Computed values

[SevenNet-l3i5 (machine-learned potential)] FeRu4In5 (P4/mmm): c44 = 35.86 GPa, isotropic Poisson ratio (VRH) = 0.405, aggregate compressional wave velocity V_P = 4.418 km s⁻¹, polycrystalline transverse sound velocity = 1.763 km s⁻¹, Debye temperature Θ_D from the average sound velocity = 230.8 K